Formula  Space group  Case  Functional  Remark  Result
IrSn4  Ccce  (110) surface, 8.5 Å film  RPBE  doubtful  density of states within about 0.2 eV of the Fermi level 0.477 states/eV per atom
orthorhombic MoNb  Cmmm  -  LDA  -  density of states within about 0.2 eV of the Fermi level 0.619 states/eV per atom; mean Fermi velocity 7.586 10⁵ m/s
W2MoN3  P-6m2  (11-20) surface, 7.1 Å film  r2SCAN  -  density of states within about 0.2 eV of the Fermi level 0.490 states/eV per atom
rhombohedral C2HfZr(11-20)  R-3m  6.6 Å film  PBEsol  -  density of states within about 0.2 eV of the Fermi level 0.254 states/eV per atom